Computed values

crystal & space group & system & method & remark & principal ⁸⁹Y hyperfine value (smallest in size) [MHz] & principal ⁸⁹Y hyperfine value (middle in size) [MHz] & principal ⁸⁹Y hyperfine value (largest in size) [MHz] \\
\hline
cubic Y2O3 & Ia-3 & Al on Y's site next to Si on Y's site, charge 0, spin 1/2, on the Y site with 6 O at a mean 2.28 Å and the Y site with 6 O at a mean 2.28 Å, about C1 symmetry, nucleus: Y with 6 O at 2.22 to 2.79 Å, 3.91 Å from the atom with the most spin & HSE06 & hardly checked against measurements for such a metal; this charge is never the stable one; the orbital term is left out, and may be large; the isotropic part lacks core polarization & -62.3 & -64.0 & -78.5 \\